First-principles data

DFT-r2SCAN gives Ti4TaAl5 in P4/mmm, No. 123 (-1.6% biaxial strain in the (001) plane) a strain normal to the (001) plane of 1.525 %.
DFT-r2SCAN predicts that BaPbTa2O6 in P4/mmm, No. 123 (-2% biaxial strain in the (001) plane) has a strain normal to the (001) plane of 1.291 %.
DFT-r2SCAN gives TaNbW6 in P4/mmm, No. 123 (+3% biaxial strain in the (001) plane) a strain normal to the (001) plane of -2.065 %.
DFT-r2SCAN predicts that mawsonite (Cu6Fe2SnS8) (+1.5% biaxial strain in the (001) plane) (remark: not the ground state) has a strain normal to the (001) plane of -1.711 %.
DFT-r2SCAN gives W4Ni in I4/m (-3% biaxial strain in the (001) plane) a strain normal to the (001) plane of 4.186 %.
r2SCAN+D3(BJ) predicts that Ta2Se in P4/nmm, No. 129 (-1% biaxial strain in the (001) plane) has a strain normal to the (001) plane of 0.912 %.
DFT-r2SCAN gives SrNiCoSn2 in P4/nmm, No. 129 (+1% biaxial strain in the (001) plane) a strain normal to the (001) plane of -1.276 %.
DFT-r2SCAN predicts that Cu3SbTe4 in I-42m (+1% biaxial strain in the (001) plane) has a strain normal to the (001) plane of -1.232 %.